Calculated properties

1. GeSn8C (space group R3m), at 1 GPa: r²SCAN density of states within about 0.2 eV of the Fermi energy 0.203 states/eV per atom
2. Ag8Ta (space group I4/mmm, #139), at 8 GPa: r²SCAN volume change -5.873 %
3. CdMnNbO6Zn (space group P1, #1), no spin: PBEsol average volume per atom 10.5 Å³ per atom
4. NpSO5, sheet, +2.4% biaxial strain in its plane: HISS ionization potential 9.04 eV
5. C2H12Ga2N2 (space group P21/c), at 2 GPa: vdW-DF-C09 electron band mass 1.51 m₀
6. Co2SnTi (space group P4/mmm, #123), +1% biaxial strain in the (001) plane: MACE-MPA-0 (machine-learned potential) lowest zone-centre optic mode frequency (negative when imaginary) 125.8 cm⁻¹
7. Ag2Al3 (space group P-3m1, #164): optB86b-vdW density of states within about 0.2 eV of the Fermi energy 0.327 states/eV per atom
8. Pd2Pt6Si (space group Immm, #71), -1% uniaxial strain along [010]: r²SCAN cell parameter a 3.933 Å, unit-cell parameter b 8.157 Å, unit cell dimension c 8.328 Å, theoretical density 17.55 g/cm^3, average nearest-neighbour interatomic distance 2.679 Å, shortest bond length from Si to its first coordination sphere 2.674 Å
9. SrCd5P4 (space group P-3m1): PBEsol average volume per atom 21.9 Å³ per atom
10. CaLaLiSSe2 (space group Cmcm, #63): PBEsol average volume per atom 23.8 Å³ per atom
11. As3In4N (space group Pmm2, #25): r²SCAN longest In–neighbour distance in the first coordination sphere 2.608 Å
12. Cu2MnS4Zr (space group Fmm2, #42): mBEEF (remark: doubtful) harmonic mean of the directional hole effective masses 1.754 m₀
13. CrCs2F6Tl (space group Fm-3m, #225): MS-B86bl magnetic moment per atom 0.30 μB/atom
14. Co2IrNb (space group Fm-3m, #225): r²SCAN average volume per atom 13.7 Å³ per atom
15. Al2In (space group P-3m1, #164), -2% biaxial strain in the (0001) plane: PET-MAD-S 1.6 (machine-learned potential) lowest zone-centre optic mode frequency (negative when imaginary) 45.00 cm⁻¹
16. HfS4Sn (space group P-3m1, #164): HSE06+D3(BJ) electron band mass 0.62 m₀
17. Rb2SbScSe4 (space group P2/m, #10): PBEsol Debye temperature from elastic constants 241.5 K
18. CrSn2 (space group P6_222, #180): HSE06 largest local magnetic moment (spin contribution) 3.985 Bohr magnetons
19. LaO7Si2Y (space group C2/c, #15), C2 order with 33% unlike pairs: WC (remark: doubtful) harmonic mean of the directional hole effective masses 2.173 m₀
20. CoIr2Si4 (space group C2/m, #12): optPBE-vdW (remark: doubtful: it includes the strain energy of another functional's geometry) formation energy per atom -0.40 eV per atom
21. O6V2Y (space group P-31m, #162): WC magnetic moment per atom 0.11 μB/atom
22. ordered Zr1.5Ti1.5Sn (space group P-6m2, #187): PBEsol density of states within about 0.2 eV of the Fermi energy 0.988 states/eV per atom
23. As3Fr2 (space group Fmmm, #69): PBEsol average volume per atom 40.4 Å³ per atom
24. TaVCo3Cu (space group R3m): HSE06 (remark: doubtful: the cells may be in different spin or electronic states, so their differences needn't come from the stated change) average volume per atom 12.0 Å³ per atom